At the GGA-PBEsol level, PtCu$_{2}$Ag [Ama2] (remark: without LO-TO splitting) shows a highest Γ-point phonon frequency of 229 cm-1.
At the rSCAN level, Ir$_{3}$Ge [I4/mcm] shows a V/N of 14.3 Å3/atom.
According to GGA-PBEsol, CaO$_{3}$ [Aea2] has a V/N of 11.9 Å3/atom.
At the r2SCAN+SOC level, Cu$_{2}$LaB$_{2}$C [I4/mmm] shows a formation energy per atom of -0.29 eV atom⁻¹.
According to GGA-PBEsol, RhNiCu [P3m1] has a polycrystalline longitudinal elastic wave velocity v$_{l}$ of 5.831 km/s, a polycrystalline transverse sound velocity of 3.105 km/s and a θ$_{D}$ from the mean sound velocity of 451.4 K.
According to HSEsol, AuCdSr$_{2}$ [Amm2] has a theoretical electronic band gap of 0.00 eV.
At the PBEsol+DMFT level, MnCaF$_{6}$ [R-3] (under uniaxial strain of -4.5% in the [0001] direction, other dimensions fixed) shows a largest lasting magnetic moment of any d shell in the paramagnetic regime of 2.945 Bohr magnetons and a largest instantaneous d-shell magnetic moment of 3.092 Bohr magnetons.
At the GGA-PBEsol level, AlGa$_{2}$N$_{2}$P [Imm2] ((100) plane strained biaxially by +1%) shows a strain-induced change in total energy of 2.564 meV per atom and a mean in-plane stress σ$_{∥}$ (positive = tensile) of 3.055 GPa.